Calculated properties

Al3Ni2 (P-3m1), niobium-on-nickel substitution, chemical-potential range limited by precipitation of the pure elements or by vacancies forming spontaneously, without other compounds as competing phases
functional: optB86b-vdW on r2SCAN geometries
remark: not checked against measurements; may not be converged with the cell's size
dissolution energy of Nb from bulk Nb (Ni-rich): 3.75 eV
dissolution energy of Nb from bulk Nb (Al-rich): 2.20 eV

additional Ir atom in carbon-doped oxide (SiCOH) with one methyl per Si atom, q = +2, midgap Fermi level, mean over the most stable site in each supercell
functional: r2SCAN+rVV10 on r2SCAN geometries
remark: not checked against measurements; the glass is a bond-switching model
E_sol (ref. bulk Ir): 8.10 eV
E_sol vs. isolated Ir atom: 0.53 eV